hydroxylated (0001) surface of α-Al2O3 with a bridging OH density of 15.3 nm⁻², Ir atom (in a molecule with no bond to the surface; bonded to 6 O) of intact adsorbed Ir(acac)3, surface coverage 0.73 nm⁻²
functional: PBEsol ΔSCF on r²SCAN+rVV10 geometries
remark: not checked against measurements; less sure for a transition metal in a compound
core-level Ir 4f7/2 binding-energy shift (relative to Ir bonded to 6 O in gaseous Ir(acac)3): -0.51 eV